We ran r²SCAN on orthorhombic NaK2Br3 (Immm, No. 71) and found that its conduction-band effective mass is 0.37 m₀.
We ran TM on PoAlGaS4 (I-4) and found that its conduction-band effective mass is 0.39 m₀.